Simulation summary

When an O atom (in CHO2; bonded to C, and to La of the surface; accepting 3 H bonds from O) of reacted HCOOH (split into CHO2 (on La) and H (on O)) on hydroxylated hexagonal La2O3(0001), with 10.0 OH per nm² (coverage 0.83 per nm²) is calculated with r2SCAN ΔSCF on r2SCAN+rVV10 geometries (remark: not checked against measurements; one of several forms of this termination; the surface is metastable, as it has a lower form; other products may be lower), the O 1s binding-energy shift excluding final-state relaxation, relative to O bound to C in gaseous HCOOH is -1.73 eV.
When single N₂ on free-standing 1L h-BN (one molecule) with a 13-atom vacancy of the three hexagons about one B, each of the 9 rim atoms bonded to one H is calculated with HSE06-D3(BJ) on r2SCAN+rVV10 geometries (remark: r2SCAN+rVV10 missed its lab check on the few such cases measured), the adsorption energy at the physisorption minimum (negative for binding) is -0.132 eV.
When the gas-phase protolysis Hf(OH)Cl3 + H2O → Hf(OH)2Cl2 + HCl is calculated with transition-state theory with Eckart tunneling on ωB97M-V//ωB97X-D3(BJ) (remark: this method missed its lab check on rates), the log₁₀ reaction probability per collision (100 °C, high-pressure limit) is -6.3, the log₁₀ reaction probability per collision (200 °C, high-pressure limit) is -5.7, the log₁₀ reaction probability per collision (300 °C, high-pressure limit) is -5.3 and the log₁₀ reaction probability per collision (400 °C, high-pressure limit) is -5.0.
When a polar o-phase (Pca21) HfO₂ (010) film with 6 layers of metal ions and vacuum on both sides (polar axis [001], no adsorbates) is calculated with one-shot HSE06 on r2SCAN+rVV10 orbitals and geometries (remark: not checked against measurements; it may have no barrier to the lower form; only metastable), the surface formation energy (mean of both faces) is 1.93 J/m^2 and the relative energy ΔE referenced to monoclinic P21/c bulk is 601.4 meV per cation.
When interstitial O near SiO₂ on the (0001) and (000-1) faces of 4H-SiC (0.4 Å into the amorphous SiO2 from interface 2, the C face, (000-1), of 4H-SiC against SiO2, bonded to 1 C + 1 Si at charge +1, bonded to 3 Si at charge -2) is calculated with TASK (remark: one site in one model; shallow levels aren't counted), the most stable defect charge state at the valence-band edge of 4H-SiC is 0.00 e and the stable defect charge in the n-type limit (E_F = E_CBM) of 4H-SiC is -2 e.
When interstitial H in amorphous In-Ga-Zn oxide (In:Ga:Zn = 5:1:6) (Fermi level at the conduction band minimum, against ½H2) is calculated with HSE06 (relaxed in HSE06) (remark: a learned potential made the glass; not checked against measurements), the root-mean-square deviation of the formation energy from its site average, charge +1 is 0.20 eV.
We ran CCSD(T)//ωB97X-D3(BJ) on gaseous BCl3(thf) (name: trichloro(tetrahydrofuran)boron) (remark: not checked against measurements) and found that its IE_v is 10.36 eV, its adiabatic ionisation energy is 9.75 eV, its adiabatic electron affinity including structural rearrangement of the anion is 1.58 eV and its vertical electron detachment energy of the rearranged anion is 4.71 eV.
We ran PBE0-D3(BJ)/SMD//B3LYP-D4 on the aqueous-phase reaction of HF plus H₃O⁺ with the zirconium silicate model cluster Zr(OSiH₃)₂(OH)–OSiH₃ that breaks the Zr–O bond (extra explicit H2O: 3, etchant: 1 mol/L, preassociated, pathway: metal binds incoming ligand first) (remark: this method missed its lab check; includes the metal's uptake of water; the metal may hold too few waters; forms with a further bridge, which can be much lower, were left out) and found that its Gibbs energy change ΔG for forming the prereaction complex from the separated reactants at 25 °C is -47.7 kJ mol⁻¹, its relative Gibbs energy of TS1 (Zr-F formation, 25 °C, separated reactants taken as zero) is -8.8 kJ mol⁻¹, its free energy of intermediate 1 (bond not yet cleaved, new ligand other than water bound to the metal) at 25 °C with respect to the separated reactants is -14.9 kJ mol⁻¹, its Gibbs free energy of TS2 (2 H transfers) relative to the separated reactants at 25 °C is -9.2 kJ mol⁻¹, its Gibbs energy of the 2nd intermediate with respect to the infinitely separated reactants at 25 °C (bond retained, new group other than water coordinated to the metal) is -63.3 kJ mol⁻¹ and its IM3 free energy (ΔG) measured from the separate reactants at 25 °C with a new group other than water attached to the metal before bond cleavage is -61.2 kJ mol⁻¹.
We ran DFT-r2SCAN on amorphous Ni₅₀Zr₅₀ with one Ni atom replaced by V (averaged over the different sites) (remark: this method missed its lab check; a learned potential made the glass; only 1 site gave a value; sites were chosen for an easy hop of the host's atom) and found that its ΔE_a vs Ni self-diffusion, vacancy hop (barrier difference − binding) is -0.06 eV.
When the loss of one O atom from adsorbed HCOOH to the Ru(0001) surface, leaving CHOH* and O*, at a chlorine precoverage of 5.9 atoms per nm² (A = 1.02 nm²) is calculated with rev-vdW-DF2 (remark: this method missed its lab check on clean surfaces' barriers; an adsorbed state may be short-lived), the E_a of the reverse step, with the products adsorbed apart as the reference is 0.91 eV.
We ran DD-r2SCAN on a complex of Ca replacing Al and Ca replacing Al in AlN (ground-state configuration in each charge state) (remark: the spin is unsure; not checked against measurements) and found that its defect relaxation volume in charge state +1 at E_F = E_VBM is 24.1 Å3, its relaxation volume (charge state +1, electron reservoir at the CBM) is 31.2 Å3, its dΔE_f/dε for (001) in-plane biaxial strain (positive in tension), q = +1, ε_F = 0 at the VBM is -509 meV/%, its strain sensitivity of the defect formation energy under [100] uniaxial tensile stress, signed minimum over orientations (q = +1, Fermi level at VBM) is -192 meV/% and its formation energy change per unit tensile strain under [100] uniaxial stress, highest value over orientations, q = +1, E_F at the valence band maximum is -164 meV/%.
We ran PBEsol + transition-state theory with r2SCAN vibrations on WSi₂ (I4/mmm) (stoichiometric composition) (remark: the same calculation in r2SCAN missed its lab check on diffusion in compounds; a lower path may exist; may not be converged with the cell's size) and found that its activation energy for net-transport (non-tracer) diffusion of whole formula units along the c axis at 300 °C is 8.31 eV, its log10[D_f.u. (cm² s⁻¹)] for net mass transport, not tracer diffusion, at 100 °C, ∥ c is -109.7, its log10[D_f.u. (cm² s⁻¹)] for net mass transport, not tracer diffusion, at 300 °C, ∥ c is -70.6 and its log10[D_f.u. (cm² s⁻¹)] for net mass transport, not tracer diffusion, at 400 °C, ∥ c is -59.7.
We ran LC-ωPBE-D3(BJ)/SMD//B3LYP-D4 on the aqueous oxidation of the Si-Si bond of Si(OH)-Si at a corner of a ten-atom cage cut from silicon and capped with H, as on a (111) face (a cluster model of silicon) by H2SO5 (3 additional explicit water molecules, 1 M preassociated etchant, stepwise oxidation) (remark: this method missed its lab check) and found that its Gibbs energy change ΔG for forming the prereaction complex from the separated reactants at 25 °C is 12.2 kJ mol⁻¹, its ΔG(INT) vs. separated reactants (adduct, 25 °C) is 85.1 kJ mol⁻¹, its Gibbs free energy of TS2 (Si–O bond formation, Si–Si and O–O bond cleavage, 2 H transfers) relative to the separated reactants at 25 °C is 107.7 kJ mol⁻¹ and its Gibbs energy ΔG of the post-reactive complex relative to the reactants at infinite separation (25 °C) is -487.8 kJ mol⁻¹.
When an extra Mg atom in amorphous Si4O5N2 (charge 0, mean over cells) is calculated with HSE06 on r2SCAN geometries (remark: not checked against measurements; a learned potential made the glass; a lower path may be missing), the activation barrier for moving 10 Å from the ground-state site is 2.61 eV.
When the reaction Ga-O + HCl → Ga-Cl + H-O of one molecule with one Ga-O bond in amorphous InGaZnO4 (at one 1.91 Å bond picked for a low transition state and for a low product, with the attacked Ga bonded to 5 O, and the leaving O to 3 Ga at angles of 125° and 131° to the bond) is calculated with PBE0-D3(BJ) on r2SCAN+rVV10 geometries (remark: a learned potential made the glass; the molecule falls apart with no barrier), the computed supercell band gap at Γ in the product state is 3.38 eV.
We ran DFT-r2SCAN on Fᵢ migration in V₂N (P-31m) (highest saddle point for diffusion in the (001) plane, F coordinated by 6 V and 2 N) (remark: rough, from a coarse k-mesh) and found that its V_rel is 7.8 Å3.
When InN (P63mc) with O on 2.78% of the N sites (8.9×10²⁰ cm⁻³) (periodic array of neutral dopants, at the undoped r2SCAN lattice, no spin-orbit coupling) is calculated with DFT-r2SCAN (remark: not checked against measurements), the valence-band shift ΔE_v relative to the undoped crystal, aligned at the host cores is -0.041 eV, the unfolded weight at the valence band edge E_v is 95 % and the O contribution to the valence band maximum is 0.4 %.
When the band of the symmetric P-H stretch of PH2 bonded to Si (one mode per cell) at the reacting site after the step PH3(g) → PH2* + H* (at the two atoms of one dimer (bare Si and bare Si)) on clean 2×1-reconstructed Si₀.₂₅Ge₀.₇₅(001) surface (simulation cell of 2.5 nm²) is calculated with rev-vdW-DF2 (remark: the product may have lower forms), the ⟨d⟩ of the stretching bonds is 1.438 angstrom.
When vacancy-assisted Zn migration in CoSi₂ (Fm-3m) (occupying the Si lattice site, associated with a missing Si atom) is calculated with DFT-r2SCAN (remark: not checked against measurements; a structure wasn't relaxed in its final electronic state), the binding energy of the solute–vacancy pair (positive values mean binding) is 0.09 eV.
We ran r2SCAN+rVV10 on a single Cl atom adsorbed on bare Si(100) in the p(2×2) asymmetric-dimer reconstruction (remark: this method missed its lab check on barriers) and found that its ΔE_hop, easy direction is 1.273 eV and its surface migration energy by the hopping mechanism, second easiest direction is 1.429 eV.
When an O vacancy with 2 N in place of 2 O beside it near the interface of orthorhombic HfO2(100) on amorphous SiO2 (within orthorhombic-phase HfO₂ at a distance of 0.7 Å from interface 1) is calculated with DFT-HSE06 (remark: one site in one model; a metastable level; involves a charge at which two N have bonded as N2 or its anion; the defect moves or rebonds away from this site; includes a wider rearrangement of the stack; this method missed its lab check), the Fermi energy, from the orthorhombic HfO₂ VBM, at which charge states +5 and +4 are equally stable is 1.18 eV, the Fermi energy, from the orthorhombic HfO₂ VBM, at which charge states +3 and +2 are equally stable is 3.55 eV and the Fermi energy, from the orthorhombic HfO₂ VBM, at which charge states +2 and +1 are equally stable is 4.86 eV.
When the bimolecular oxidative-addition reaction between Pt(PF₃)₃(g) and CH₃CH₂I(g) producing Pt(C₂H₅)I(PF₃)₃(g) is calculated with transition-state theory with Eckart tunneling on PBE0-D3(BJ)//ωB97X-D3(BJ) (remark: the same calculation in ωB97M-V missed its lab check on rates; may be far slower at low pressure; backside and radical paths weren't searched), the log10 of the bimolecular rate constant in cm³/(molecule·s) at 100 °C (high-pressure limit) is -29.0, the log10 of the bimolecular rate constant in cm³/(molecule·s) at 200 °C (high-pressure limit) is -26.1, the log10 of the bimolecular rate constant in cm³/(molecule·s) at 300 °C (high-pressure limit) is -24.2 and the log10 of the bimolecular rate constant in cm³/(molecule·s) at 400 °C (high-pressure limit) is -22.8.
We ran CCSD(T)//ωB97X-D3(BJ) on the gas-phase dissociative ionization e⁻ + Se(OH)(OtBu) → Se(OH) + OtBu⁺ (rearranged) + 2 e⁻ (remark: not checked against measurements) and found that its 0 K thermochemical limit for the reaction is 8.53 eV.
We ran DFT-r2SCAN on InAlP2 (P-4m2) with Be on 6.25% of the Al sites (6.8×10²⁰ cm⁻³) (ordered alloy, periodic array of neutral dopants, at the undoped r2SCAN lattice) (remark: not checked against measurements) and found that its direction-averaged linear strain of the lattice at zero stress is -0.249 %, its stress-free strain along c is -0.017 %, its in-plane lattice strain (⊥ c) on relaxing the cell is -0.366 %, its linear lattice dilation per unit dopant density is -3.66 Å3 and its computed lattice-strain contribution to the doping-induced band gap change is -0.025 eV.
When an O atom (neighbours Ga at 1.86 Å (which has 4 O), Ga at 1.90 Å (4 O), Zn at 2.05 Å (4 O), Zn at 2.10 Å (4 O)) in a-InGaZnO (In:Ga:Zn = 1:3:6) (pristine, quenched model 8, 1 eV broadening, energies calibrated against the measured ZnO peak) is calculated with LAK with a full core hole on r2SCAN geometries (remark: not checked against measurements; a learned potential made the glass), the X-ray absorption cross-section σ at O K-edge peak 1 of 3 is 1.36 Mb, the oxygen K-edge photoabsorption cross section at peak 2 of 3 is 1.31 Mb and the maximum cross-section of the 3rd of 3 peaks in the O K-edge absorption spectrum is 0.32 Mb.
We ran rev-vdW-DF2 on CHNH₂* → NH₂* + CH* on D0₂₃ ZrAl₃(110) (Al-terminated) (remark: not checked against measurements) and found that its energy of reaction with all species adsorbed separately is -1.69 eV.
We ran TASK on r2SCAN+rVV10 geometries on a polar orthorhombic Hf₀.₅Zr₀.₅O₂(111) thin film (space group Pca2_1) with platinum (111) top and bottom electrodes shorted together (idealized single-domain stack with sharp interfaces, ordered alloy film of 10 cation planes, its in-plane lattice imposed on cubic close-packed Pt, polarization taken as the change from cubic fluorite) (remark: not checked against measurements; an electrode reconstructed) and found that its electric field in the film perpendicular to the interfaces (positive in the polarisation direction) is -0.2 MV/cm.
When C_O with added H near the a-Al₂O₃/a-InGaZn₄O₇ interface (0.3 Å from interface 1 on the amorphous Al₂O₃ side) is calculated with TASK (remark: one site in one model; the same calculation in HSE06 missed its lab check), the E_t − E_v (+1/-1), a-InGaZn₄O₇ is 1.59 eV.
We ran DFT-HSE06 on a complex of Li replacing Zn and S replacing O in ZnO (ground-state configuration in each charge state) (remark: its two charges lie on unlike sites or axes; not checked against measurements) and found that its (+/-) charge transition level above the VBM is 0.97 eV, its pressure coefficient of the (+1/-1) transition level relative to the valence band maximum is -11 meV/GPa and its d[E_C − ε(+1/-1)]/dP is 28 meV/GPa.
We ran PBEsol ΔSCF on r2SCAN+rVV10 geometries on a surface Ta atom (bonded to 10 Ta, and to B and Cl of the adsorbate; 0.1 Å above the adsorbate-free surface's top heavy atom; Ta-Ta 2.77 to 3.39 Å, Ta-adsorbate B 2.23 Å, Ta-adsorbate Cl 2.54 Å) beside reacted BCl3 (split into BCl (on Ta) and 2 × Cl (on Ta)) on Ta(110) (clean surface) (adsorbed at a surface density of 0.81 × 10¹⁴ per cm²) (remark: its lab check passed, but had no case like this; other products may be lower) and found that its binding energy of the Ta 4f7/2 photoemission line (zero at the Fermi level, calibrated using one measured line) is 21.81 eV and its XPS chemical shift of Ta 4f7/2 from the substrate component is 0.25 eV.
We ran rev-vdW-DF2//r2SCAN+rVV10 on the reaction NiCl2(TMEDA)* → NiCl2(TMEDA)(g) (TMEDA = tetramethylethylenediamine) at the added Ni atom (originally bonded to 3 Ni) on Ni(111) with an adatom (1.30 nm² cell) (remark: not checked against measurements; a state may be metastable) and found that its energy required for desorption of the etch product is 2.79 eV.
We ran DFT-r2SCAN on an O atom (bonded to 2 In and 2 Zn; 3.27 Å from the defect) (the lower in coupling of 2 such) at an O vacancy with one H 4.2 Å away (charge +1; as H on metal; the missing O was bonded to 3 In and 1 Zn; the metals nearest to the vacant site are In at 2.0 Å, In at 2.3 Å, In at 2.5 Å, Zn at 2.6 Å and Zn at 2.6 Å) in amorphous In-Zn oxide (In:Zn = 1:1) (remark: such values missed their lab check; a learned potential made the glass; the sign means little, as η is near 1) and found that its oxygen-17 quadrupolar coupling C_Q is 1.77 MHz and its asymmetry parameter η of the electric field gradient tensor is 0.97.